DFT results

compound & case & theory & remark & Arrhenius activation energy of the reaction from the adsorbed state (400 °C) [eV] & log10 of the rate constant of the reaction from the adsorbed state in s⁻¹ (400 °C) & log10 of the reverse rate constant in s⁻¹ (400 °C) & log10 of the reaction probability per collision (400 °C) \\
\hline
amorphous SiO2 with 4.1×10¹⁴ OH/cm² & reaction O-H* + MoCl5 → O-MoCl4* + HCl at a full inhibitor layer of (3-aminopropyl)triethoxysilane (bound by APTES + H* → SiC7H18NO2* + C2H6O; 1.4 per nm²), less one molecule per cell,, 1.45 nm² cell, gas at 10 Pa & transition-state theory on rev-vdW-DF2//r2SCAN+rVV10 & not checked against measurements; an unconfirmed saddle; one patch of a glass that a learned potential made; the slab has a lower form; with estimated vibrations & 1.03 & 5.5 & 9.1 & -3.0 \\